According to r2SCAN, vacancy-mediated migration of Rh in nickel monosilicide (Pnma, No. 62) (starting from Rh on Si's site and a vacancy of Si, whose lowest pair has Rh moved to Ni's site, axes b < a < c) has a Q_Bader(Rh), lowest-energy state of -1.18 e, a μ(Rh) in the lowest-energy state of 0.02 μ_B, a defect relaxation volume in the ground state of -2.9 Å³, a shortest Rh-Si distance in the lowest-energy state of 2.30 Å and a shortest Rh-Ni distance in the lowest-energy state of 2.69 Å.
At the r2SCAN level, Rh on Au's site in Au (Fm-3m) shows a Bader charge on Rh of 0.15 e, a Rh magnetic moment of 0 μ_B, a V_rel of -3.7 Å³ and a closest Rh-Au contact of 2.88 Å.
According to r²SCAN on r²SCAN+rVV10 geometries, a surface Rh atom (bonded to 9 Rh, and to N of the adsorbate; 0.1 Å above the adsorbate-free surface's top heavy atom; one of 2 alike) beside the adsorbed product of the step SiMe3* → SiMe2* + Me* (earlier: SiMe3(NMe2) dissociates at its bond to NMe2) on bare Rh(111) (coverage 1.01 per nm²) (remark: the product may have lower forms) has an atoms-in-molecules (AIM) charge on Rh in the ground state of 0.14 e and a final-state Bader charge of Rh, including the core-hole charge of 0.01 e.
At the r2SCAN level, Rh migration by the interstitial mechanism in RuSi (Pm-3m) shows a Q_Bader(Rh), lowest-energy state of -1.29 e, a μ(Rh) in the lowest-energy state of 0 μ_B, a defect relaxation volume in the ground state of 27.7 Å³, a shortest Rh-Si distance in the lowest-energy state of 2.14 Å and a shortest Rh-Ru distance in the lowest-energy state of 2.22 Å.
According to r2SCAN, an extra Rh atom in amorphous MgSiO3 (charge +1, mean over cells) (remark: a learned potential made the glass) has an atoms-in-molecules charge of Rh at the migration TS of 0.49 e, a net spin moment at the transition state of migration of 1 μ_B, a closest-atom distance from Rh in the transition-state configuration for migration of 2.09 Å and a strain energy of the glass at the transition state of migration of 1.14 eV.
According to r2SCAN, vacancy-mediated migration of Rh in metallic silver (Fm-3m, No. 225) (on Ag's site, paired with a vacancy of Ag) has a QTAIM (Bader) net atomic charge of Rh at the saddle point of -0.18 e, a local magnetic moment on Rh in the transition state of 0 μ_B, a relaxation volume at the saddle point of -6.9 Å³ and a nearest rhodium-silver distance at the transition state of 2.66 Å.
According to r2SCAN, an Rh atom inserted into amorphous Ta2O5 (charge 0, mean over cells) (remark: a learned potential made the glass) has a Q_Bader(Rh) at the initial minimum of the migration path of 0.36 e, an initial-state total magnetic moment for migration of 1 μ_B, a nearest-neighbour distance of Rh in the initial state of migration of 2.11 Å and a network deformation energy of the glass in the initial configuration of the diffusion hop of 0.85 eV.
According to r2SCAN, an Rh atom inserted into amorphous Zn2SiO4 (charge 0, mean over cells) (remark: a learned potential made the glass) has an atoms-in-molecules charge of Rh at the migration TS of 0.17 e, a net spin moment at the transition state of migration of 1 μ_B, a closest-atom distance from Rh in the transition-state configuration for migration of 2.08 Å and a strain energy of the glass at the transition state of migration of 2.03 eV.
At the r2SCAN level, an Rh atom inserted into amorphous Ta3N5 (charge +1, mean over cells) (remark: a learned potential made the glass) shows a Q_Bader(Rh) at the initial minimum of the migration path of 0.48 e, an initial-state total magnetic moment for migration of 0.0 μ_B, a nearest-neighbour distance of Rh in the initial state of migration of 2.04 Å and a network deformation energy of the glass in the initial configuration of the diffusion hop of 1.24 eV.
At the r2SCAN level, an Rh atom inserted into amorphous GeO2 (charge +1, mean over cells) (remark: a learned potential made the glass) shows an atoms-in-molecules charge of Rh at the migration TS of 0.69 e, a net spin moment at the transition state of migration of 1 μ_B, a closest-atom distance from Rh in the transition-state configuration for migration of 2.12 Å and a strain energy of the glass at the transition state of migration of 0.85 eV.
At the r2SCAN level, vacancy-mediated migration of Rh in niobium diboride (P6/mmm, No. 191) (on Nb's site, paired with a vacancy of Nb) shows a Q_Bader(Rh), lowest-energy state of -0.02 e, a μ(Rh) in the lowest-energy state of 0 μ_B, a defect relaxation volume in the ground state of -3.9 Å³ and a shortest Rh-B distance in the lowest-energy state of 2.15 Å.
According to r2SCAN, an Rh atom inserted into amorphous TiSi2O6 (charge +1, mean over cells) (remark: a learned potential made the glass) has a Q_Bader(Rh) at the initial minimum of the migration path of 0.75 e, an initial-state total magnetic moment for migration of 1 μ_B, a nearest-neighbour distance of Rh in the initial state of migration of 2.12 Å and a network deformation energy of the glass in the initial configuration of the diffusion hop of 1.06 eV.